the gas-phase dissociative ionization e⁻ + POF → PO + F⁺ + 2 e⁻ by r2SCAN-D4//ωB97X-D3(BJ) (remark: not checked against measurements) => 0 K thermochemical threshold energy 23.10 eV
the gas-phase ion-pair formation e⁻ + Al(CF3)Cl2 → AlCl2⁺ + CF3⁻ + e⁻ by PBE0-D3(BJ)//ωB97X-D3(BJ) (remark: not checked against measurements) => 0 K thermochemical threshold energy 9.48 eV